We ran RPBE on rescaled r2SCAN geometries on an extra Cl atom in amorphous Al60Ti40 (in one cell, at the highest saddle of the easiest endless path, with nearby atoms Al 2.24, Ti 2.35, Ti 2.42 Å away, without zero-point energy) (remark: not checked against measurements; a site's energy may be too low, if the glass itself settled; a most stable site has a host atom moved to another place, and a lower one may have been missed; for H in metallic glasses such barriers are mostly above the measured ones; a learned potential made the glass) and found that its energy barrier to diffusion E$_{diff}$ is 1.81 eV.

We ran RPBE on rescaled r2SCAN geometries on one additional C atom incorporated in an amorphous Ti$_{47}$N$_{33}$O$_{20}$ matrix (in one cell, at the highest saddle of the easiest endless path, with nearby atoms N 1.89, Ti 2.02, N 2.04, Ti 2.08, Ti 2.16, Ti 2.22, Ti 2.58 Å away, without zero-point energy) (remark: not checked against measurements; a site's energy may be too low, if the glass itself settled; a most stable site has a host atom moved to another place, and a lower one may have been missed; an unconverged hop may be higher; for H in metallic glasses such barriers are mostly above the measured ones; a learned potential made the glass) and found that its energy barrier to diffusion E$_{diff}$ is 4.47 eV.

We ran PBEsol on rescaled r2SCAN geometries on one additional Cl atom incorporated in an amorphous TaC matrix (in one cell, at the highest saddle of the easiest endless path, with nearby atoms Ta 2.36, Ta 2.39, Ta 2.44, C 2.50, C 2.50, Ta 2.86, Ta 2.97 Å away, without zero-point energy) (remark: not checked against measurements; a site's energy may be too low, if the glass itself settled; a most stable site has a host atom moved to another place, and a lower one may have been missed; an unconverged hop may be higher; for H in metallic glasses such barriers are mostly above the measured ones; a learned potential made the glass) and found that its energy barrier to diffusion E$_{diff}$ is 4.11 eV.

We ran PBEsol on rescaled r2SCAN geometries on an extra C atom in amorphous Ta4N5 (in one cell, at the highest saddle of the easiest endless path, with nearby atoms N 1.44, Ta 2.03, Ta 2.16, Ta 2.26, Ta 2.44 Å away, without zero-point energy) (remark: not checked against measurements; a cell of the glass isn't fully settled; the settled glass's own saddles weren't calculated, which makes the barrier unsure; a most stable site has a host atom moved to another place, and a lower one may have been missed; an unconverged hop may be higher; for H in metallic glasses such barriers are mostly above the measured ones; a learned potential made the glass) and found that its energy barrier to diffusion E$_{diff}$ is 3.25 eV.

When one additional O atom incorporated in an amorphous Ru$_{50}$Zr$_{50}$ matrix (mean over sampled cells, zero-point vibrations neglected) is calculated with PBEsol on rescaled r2SCAN geometries (remark: not checked against measurements; a most stable site has a host atom moved to another place, and a lower one may have been missed; for H in metallic glasses such barriers are mostly above the measured ones; a learned potential made the glass), the energy barrier to diffusion E$_{diff}$ is 2.06 eV.

We ran r2SCAN meta-GGA on one additional O atom incorporated in an amorphous Mo$_2$C matrix (mean over sampled cells, zero-point vibrations neglected) (remark: not checked against measurements; a most stable site has a host atom moved to another place, and a lower one may have been missed; for H in metallic glasses such barriers are mostly above the measured ones; a learned potential made the glass) and found that its energy barrier to diffusion E$_{diff}$ is 2.43 eV.

We ran PBEsol on rescaled r2SCAN geometries on an extra C atom in amorphous Ta50Si20N30 (in one cell, at the highest saddle of the easiest endless path, with nearby atoms Si 1.91, Ta 2.11, Ta 2.15, Ta 2.33, Ta 2.53 Å away, without zero-point energy) (remark: not checked against measurements; a cell of the glass isn't fully settled; the settled glass's own saddles weren't calculated, which makes the barrier unsure; a most stable site has a host atom moved to another place, and a lower one may have been missed; for H in metallic glasses such barriers are mostly above the measured ones; a learned potential made the glass) and found that its energy barrier to diffusion E$_{diff}$ is 2.56 eV.

When one additional Ar atom incorporated in an amorphous MoN matrix (mean over sampled cells, zero-point vibrations neglected) is calculated with PBEsol on rescaled r2SCAN geometries (remark: not checked against measurements; the glass itself settled at a site, which makes this unsure; a saddle's energy may be too low, if the glass itself settled; a most stable site has a host atom moved to another place, and a lower one may have been missed; leaves out a cell with no converged saddle; for H in metallic glasses such barriers are mostly above the measured ones; a learned potential made the glass), the energy barrier to diffusion E$_{diff}$ is 4.87 eV.